DFT results

Ge, substitutional Si atom next to a substitutional Sb atom, at the measured lattice, charge +1, C3v symmetry, local vibrational mode: the 2nd highest of 2, mainly a stretch of Sb-Si / DFT-PBEsol / harmonic mode frequency ω (64-site supercell, Brillouin zone sampled at one point): 350 cm^-1
Al3Zr in No. 139, unsupported Ø 1.15 nm nanowire with [100] axial orientation, made, D023 structure, 24 atoms per repeat, as Al18Zr6 / RPBE on rescaled r2SCAN geometries (remark: not checked against measurements) / energy per atom relative to the bulk crystal at 0 K: 0.653 eV per atom / effective surface energy γ_eff at 0 K (excess energy per nominal area): 1.71 J/m²
monoclinic HfO2 in No. 14, Zr-on-Hf substitution next to an Al-on-Hf substitution, charge -1 / DFT (r2SCAN) (remark: such values missed their lab check) / O 1s binding energy shift relative to defect-free bulk in the initial-state approximation (single atom 0.7 Å from the defect centre): -0.39 eV / O 1s binding energy shift relative to defect-free bulk in the initial-state approximation (single atom 2.2 Å from the defect centre): -0.41 eV / O 1s binding energy shift from the defect-free crystal in the initial-state approximation, for one atom 2.4 Å from the defect centre (lower value of 2 site types at this distance): -0.45 eV / initial-state chemical shift of the oxygen 1s binding energy, referenced to the perfect lattice, for the atom with the higher value of 2 distinct kinds lying 2.4 Å from the centre of the defect: -0.14 eV / O 1s binding energy shift relative to defect-free bulk in the initial-state approximation (single atom 2.9 Å from the defect centre): -0.11 eV / mean initial-state O 1s binding energy shift of 2 atoms at 3.0 Å from the defect centre, relative to the pristine crystal: -0.14 eV
the reaction Ni(tmeda)Cl* + Al(CH3)3Cl* → Ni(tmeda)(CH3)Cl* + Al(CH3)2Cl* on Al-terminated Ni2Al3(10-11), tmeda: tetramethylethylenediamine / harmonic transition-state theory on rev-vdW-DF2 (remark: this method missed its lab check on barriers; a bond is so stretched that an adsorbate may be little more than its pieces) / base-10 logarithm of the per-site reverse rate constant in s⁻¹ at 300 °C and unit coverages: 3.4